- rhombohedral ZnHf2N(11-20) [R-3m, rhombohedral], 6.4 Å thick: MACE-MPA-0 (machine-learned potential) surface energy σ 1.74 J/m2
- rock-salt SnTe [Fm-3m], Re substituting for Sn, 1 in 16: Hartree-Fock maximum local spin moment 1.323 μB
- RuCuAl3 [I4mm]: PBEsol+DMFT maximum long-time d-shell magnetic moment in the paramagnetic phase 0.065 μB, maximum instantaneous local moment of a d shell 1.367 μB, mass enhancement m*/m 1.041
- monoclinic barium pyrovanadate (Ba2V2O7) [C2/m, monoclinic], (110) surface, 18.5 Å thick: HSE12s EA 1.63 eV
- Si8C7Ge [Pmm2], N substituting for C (site 2 of 5), 1 in 14: DFT-r2SCAN cell length a 3.132 Å, unit-cell edge length b 6.397 Å, cell parameter along the c axis 9.021 Å, average distance from the dopant site to its 4 nearest neighbors 1.936 Å, relative variation of the volume per atom -0.623 %
- NiAs-type SnPt [P63/mmc, hexagonal], As_Sn, site fraction 1/24: r2SCAN+SOC (remark: doubtful: it includes the strain energy of another functional's geometry) substitution energy 0.85 eV
- tetragonal Sn6Rh4Ba(001) [I-42m, tetragonal], 9.6 Å thick: r2SCAN+SOC DOS near EF (about ±0.2 eV) 0.535 states/eV per atom
- W2S3Te, V substituting for W (next to 5 S and 1 Te) in a sheet, 1 in 12: DFT-HSE06 (remark: doubtful) EA 5.58 eV
- monoclinic NaPSe3(010) [C2/m, monoclinic], 15.3 Å thick: DFT-HSE06 surface energy σ 0.17 J/m2
- CoB [I41/amd], Mn substituting for Co, 1 in 16: DFT-r2SCAN (remark: doubtful: it includes the strain energy of another functional's geometry) substitution energy -0.33 eV
- orthorhombic VCo2SiGe [Cmcm, orthorhombic]: DFT-r2SCAN formation energy from the elements -0.10 eV per atom
- cubic RhAgRb2Cl6 [Fm-3m, cubic]: DFT-r2SCAN calculated minimum direct band gap 1.019 eV
- tetragonal Pb2Lu(100) [I4/mmm, tetragonal], 9.6 Å thick: LDA (VWN) DOS near EF (about ±0.2 eV) 1.010 states/eV per atom
- monoclinic Ag3Br3Cl2 [Cm, monoclinic]: DFT-HSE06 calculated Eg 0.00 eV
- tetragonal BiSr4P2 [I-42d, tetragonal]: DFT-HSE06 DOS near EF (about ±0.4 eV) 0.635 states/eV per atom
- monoclinic K3Cs3H4F2 [C2, monoclinic]: DFT-HSE06 mean separation ⟨d⟩ between potassium and its 6 closest neighbors 2.894 Å, mean separation ⟨d⟩ between cesium and its 6 closest neighbors 3.071 Å